Formula  Case  Method  Remark  Net Rh growth per cycle (200 °C) [atoms/nm²]
AB-type thermal ALD of Rh on the Rh(100) substrate with Rh(acac)(cod) (A) and H$_{2}$O (B)  doses: 10 Pa for 2 s then 100 Pa for 10 s, with 5 s purges, acac: acetylacetonate, cod: 1,5-cyclooctadiene  a mean-field microkinetic model on r2SCAN+rVV10//rev-vdW-DF2 (worse than guessing on published processes)  this model missed its lab check; the model has no sink for the precursor's carbon, so any that stays limits growth; saturation is unsure, as dense layers rebuild the surface; no growth of Rh; that may be false, as this functional puts deposition too far uphill  0.0056